formula; space group; system; measured; theory; remark; result
tetragonal Ga4AlP2As3; No. 119; -; -; PET-OMat-S (machine-learned potential); -; "Hill-averaged shear modulus GH 41.48 GPa; Young's modulus (Voigt–Reuss–Hill average) 102.9 GPa; elastic stiffness constant C11 128.7 GPa; elastic stiffness constant C12 22.42 GPa; elastic stiffness constant C13 46.56 GPa; elastic stiffness constant C33 105.5 GPa"
trigonal Nb2Te3Se; No. 156; -; -; r2SCAN; -; density of electronic states g(E) within roughly 0.2 eV on either side of the Fermi level 0.820 states/eV per atom
trigonal Ag5InPO6; No. 149; -; -; LDA; -; density of electronic states g(E) within roughly 0.4 eV on either side of the Fermi level 0.159 states/eV per atom
trigonal CuAuO2; No. 164; -; -; MACE-MPA-0 (machine-learned potential); -; formation enthalpy -0.17 eV/atom
MoTiC2; R-3m; -; -; LAK; -; calculated electronic band gap 0.00 eV
CrB-type YbSi; No. 63; -; -; r2SCAN; doubtful; volume per atom 21.8 Å3/atom
monoclinic CoNi3Si8; No. 12; uniaxially strained by +1% along [010]; -; LDA; -; volume per atom 12.6 Å3/atom
FeNiB2; Imma; +1.5% biaxial strain in the (001) plane; -; SevenNet-l3i5 (machine-learned potential); -; "strain-induced change in total energy 3.470 meV atom⁻¹; mean in-plane stress (negative in compression) 4.572 GPa"
PbNi2O3; Cmmm; at 6 GPa; -; SevenNet-0 (machine-learned potential); doubtful: it relaxed to a cell whose proportions differ from the given one's by over 8%; volume per atom 13.4 Å3/atom
orthorhombic TiTa; No. 65; +0.5% (010) biaxial strain; -; PBEsol; -; "D(EF) 1.779 states/eV per atom; Fermi-surface average of vF 3.553 10⁵ m/s; strain-induced change in total energy 0.435 meV atom⁻¹; mean in-plane stress (negative in compression) 0.945 GPa"
Ag9Au5; P3m1; -; -; PBEsol; -; formation enthalpy -0.02 eV/atom
Ni4AgZn5; P4/mmm; +1.5% uniaxial strain along [110], other dimensions held; -; PET-OMat-S (machine-learned potential); -; "strain-induced change in total energy 1.710 meV atom⁻¹; axial stress under uniaxial loading (tensile positive) 2.800 GPa"
KHfPBr2; P-6m2; -; -; GW (G₀W₀@LDA); -; calculated direct gap Eg,dir 2.277 eV
orthorhombic SnGeSi2O8; No. 44; uniaxially strained by +0.5% along [010]; -; optB88-vdW; -; "orientationally averaged effective hole mass (harmonic average) 1.484 m₀; strain-induced change in total energy 0.278 meV atom⁻¹; axial stress under uniaxial loading (tensile positive) 1.842 GPa"
CuPt-ordered Ga2PAs; -; -; GaP0.5As0.5 (alloy, F-43m): band gap = 2.05 eV; GW (G₀W₀@PBE); -; calculated electronic band gap 1.85 eV
orthorhombic WNbO4; No. 65; -; -; PBE; -; density of electronic states g(E) within roughly 0.2 eV on either side of the Fermi level 0.477 states/eV per atom
trigonal InGaPAs; No. 156; -; -; PBEsol; without LO-TO splitting; highest Γ-point phonon frequency 317 cm^-1
tetragonal In3P2As; No. 119; -; -; PBE+D4; -; formation enthalpy -0.19 eV/atom
HfSiC2; P63mc; -; -; PBE; -; "lattice parameter a 3.309 angstrom; unit-cell parameter c 11.18 angstrom; volumetric mass density 7.224 g/cm³; average nearest-neighbour interatomic distance 1.976 angstrom; shortest C nearest-neighbour distance 1.901 angstrom; largest C–ligand distance in the first coordination shell 2.222 angstrom"
tetragonal Hf2Nb2TiC5; No. 107; -; -; PBEsol; -; density of electronic states g(E) within roughly 0.2 eV on either side of the Fermi level 0.279 states/eV per atom
trigonal AgInAu2Sn; No. 156; at 6 gigapascals; -; SevenNet-0 (machine-learned potential); -; volume per atom 21.0 Å3/atom
trigonal In4GaAlN6; No. 156; -; -; PET-MAD-S 1.6 (machine-learned potential); -; "Hill-averaged shear modulus GH 67.46 GPa; Young's modulus (Voigt–Reuss–Hill average) 176.6 GPa; elastic stiffness constant C11 244.9 GPa; elastic stiffness constant C12 110.5 GPa; elastic stiffness constant C13 95.80 GPa; elastic stiffness constant C33 296.9 GPa"
SnGe; P63mc; -1.2% uniaxial strain along [0001]; -; PBEsol; -; "lattice parameter a 4.321 angstrom; unit-cell parameter c 7.002 angstrom; volumetric mass density 5.613 g/cm³; average nearest-neighbour interatomic distance 2.639 angstrom; shortest Sn nearest-neighbour distance 2.639 angstrom; largest Sn–ligand distance in the first coordination shell 2.639 angstrom"
monoclinic Hf3ZrC2N2; No. 6; uniaxially strained by -0.5% along [001]; -; PBEsol; -; "lattice parameter a 5.597 angstrom; lattice parameter b 3.234 angstrom; unit-cell parameter c 5.567 angstrom; volumetric mass density 11.86 g/cm³; average nearest-neighbour interatomic distance 2.267 angstrom; shortest N nearest-neighbour distance 2.262 angstrom"